Calculated properties

Compound  Space group  Case  Functional  Remark  Result  expt.
Sc2Bi3SbTe9  P1  neutral Te-site vacancy (site 4 of 9), 30-atom cell  rVV10  -  calculated maximum gap around the Fermi energy 0.331 eV; calculated energy gap between occupied and unoccupied states 0.331 eV  -
(110) TaPt8 surface  I4/mmm  17.7 Å film  WC  -  density of states N(E) averaged over approximately E_F ± 0.2 eV 0.961 states/eV per atom  -
Zr2Zn3In3  Pmmm  substitutional Mo on the Zr site, 1 in 8  HSE06  -  density of states N(E) averaged over approximately E_F ± 0.4 eV 0.239 states/eV per atom  -
Np (neptunium)  P4/nmm  -  r2SCAN  -  unit cell dimension a 4.570 angstrom; c 3.476 angstrom  a = 4.9, c = 3.39 Å (β (Ad), form stable at 278-540 C)
(11-20) Hf3RhS6 surface  R-3  6.1 Å film  PBEsol  -  electron work function 4.94 eV  -
Tl4ZrTe4  C2/m  -  r2SCAN+rVV10  -  hole effective mass m_h* harmonically averaged over directions 0.489 mₑ  -
CrIn2S4  Imma  -  PBEsol  -  average volume per atom 21.1 Å³ per atom  -
Nb2VMo  F-43m  (110) surface, 8.9 Å film  WC  doubtful: it includes the strain energy of another functional's geometry  surface formation energy 2.62 J/m²  -